Calculations on Sn$_2$FeZnO$_6$ (space group P1) with r²SCAN+U and HSE06 (remark: signs depend on the cell's orientation) yield a piezoelectric stress coefficient (e11) of -0.04 C/m², a piezoelectric stress coefficient (e12) of -0.11 C/m², a piezoelectric stress coefficient (e13) of -0.15 C/m², a piezoelectric stress coefficient (e14) of -0.05 C/m², a piezoelectric stress coefficient (e15) of -0.25 C/m² and a piezoelectric stress coefficient (e16) of -0.02 C/m².
Calculations on CaFe4(PO4)4 (space group P1) with r²SCAN+U and HSE06 (remark: signs depend on the cell's orientation) yield a piezoelectric stress coefficient (e31) of -0.06 C/m², a piezoelectric stress coefficient (e32) of -0.06 C/m², a piezoelectric stress coefficient (e33) of -0.10 C/m², a piezoelectric stress coefficient (e34) of 0.05 C/m², a piezoelectric stress coefficient (e35) of 0.02 C/m² and a piezoelectric stress coefficient (e36) of -0.06 C/m².
Calculations on WCu$_2$Te$_4$ (space group P$\bar{4}$2m) with r²SCAN+rVV10 and r²SCAN (remark: signs depend on the cell's orientation) yield a piezoelectric stress coefficient (e14) of 0.02 C/m² and a piezoelectric stress coefficient (e36) of 0.15 C/m².
With r²SCAN+rVV10 and r²SCAN, we obtain for AlInZnTeSe$_3$ (space group P1) (remark: signs depend on the cell's orientation) a piezoelectric stress coefficient (e11) of -0.04 C/m², a piezoelectric stress coefficient (e12) of -0.03 C/m², a piezoelectric stress coefficient (e13) of -0.01 C/m², a piezoelectric stress coefficient (e14) of 0.13 C/m², a piezoelectric stress coefficient (e15) of 0.04 C/m² and a piezoelectric stress coefficient (e16) of -0.01 C/m².